First-principles data

| formula | space group | system | method | median speed (heat carriers along the best direction) [km/s] | median lifetime (heat carriers along the best direction) [ps] |
|---|---|---|---|---|---|
| monoclinic Sn<sub>4</sub>TeS<sub>3</sub> | Pm | T/K = 300 | r²SCAN+rVV10 | 1.2 | 5.7 |